First-principles data

AgCdF4 (I4/mcm) | r²SCAN shifted to the HSE06 gap | n(0): 1.72 | optical dielectric constant: 2.96 | index of refraction n for 589 nm light: 1.78 | long-wavelength Δn: 0.113 | birefringence at a wavelength of 589 nm: 0.156 | Abbe number (ν_d): 12
Mn2Al (I4/mmm) | r2SCAN meta-GGA | volume-normalized absorption cross section of a small nanosphere in water (400–700 nm): 14 μm²/μm³ | volume-normalized absorption cross section of a small nanosphere in water (700–1350 nm): 4.7 μm²/μm³
AcON (C2/m) | r2SCAN meta-GGA | effective mass of conduction electrons along a direction inclined 3° to the reciprocal lattice vector a*: 0.47 mₑ | m_e* along b: 1.8 mₑ | electron effective mass in a direction tilted 3 degrees from the c axis: 4.2 mₑ
HfPt12In3 (P4/mmm) | r2SCAN meta-GGA | product of resistivity and electron mean free path along the least favourable axis: 20.6 ×10⁻¹⁶ Ω m²
CaAuP (P6_3/mmc) | r2SCAN meta-GGA | calcium electric field gradient (V_zz): -0.04 ×10²¹ V/m² | phosphorus electric field gradient (V_zz): -5.92 ×10²¹ V/m² | η of the EFG at P: 0.00
Cs2RbK3H6 (C2/m) | r²SCAN+rVV10 | volume per atom: 26 Å3/atom
rock-salt TiN (Fm-3m) | r2SCAN meta-GGA | optical dielectric constant (real part, 633 nm): -9.2 | imaginary dielectric function ε_2(633 nm): 2.4
C16H12CdN2O8 (P2/c) | r²SCAN+rVV10 | intralayer electron effective mass: 16 mₑ | electron density-of-states effective mass: 8.8 mₑ | effective DOS N_c (T = 300 K): 6.6e+20 cm⁻³ | energy separation to the next conduction band: 0.00 eV | hole mass: 19 mₑ | m_h* (∥ layers): 14 mₑ
NaSr2CmTi4O12 (P-42m) | r²SCAN shifted to the HSE06 gap | n(0): 2.26 | optical dielectric constant: 5.12 | index of refraction n for 589 nm light: 2.36 | long-wavelength Δn: 0.016 | birefringence at a wavelength of 589 nm: 0.016 | Abbe number (ν_d): 18
MgPd5Si (P4/mmm) | r2SCAN meta-GGA | product of resistivity and electron mean free path along the least favourable axis: 16.2 ×10⁻¹⁶ Ω m²
CaNiCu2Ga4 (R-3m) | r2SCAN meta-GGA | R at λ = 450 nm: 51 % | R at λ = 550 nm: 48 % | R at λ = 633 nm: 57 % | R at λ = 650 nm: 60 %
La2Ni3IrSi4 (P-4m2) | r2SCAN meta-GGA | compression modulus: 136 GPa
SnNbSe2 (P6_3/mmc) | r2SCAN meta-GGA | E_f: -0.8 eV per atom
MgCoRh2N (P4/mmm) | r2SCAN meta-GGA | volume-normalized absorption cross section of a small nanosphere in water (400–700 nm): 22 μm²/μm³ | volume-normalized absorption cross section of a small nanosphere in water (700–1350 nm): 4.2 μm²/μm³
MgZr2Pt9 (P4/mmm) | r2SCAN meta-GGA | product of resistivity and electron mean free path along the least favourable axis: 19.6 ×10⁻¹⁶ Ω m²
Sm2Cu(SO4)2(TeO3)2 (P-1) | r2SCAN meta-GGA | elastic stiffness C11: 121 GPa | elastic stiffness C12: 24.5 GPa | elastic stiffness C13: 41.5 GPa | elastic stiffness C22: 103 GPa | elastic stiffness C23: 39.1 GPa | elastic stiffness C33: 84.8 GPa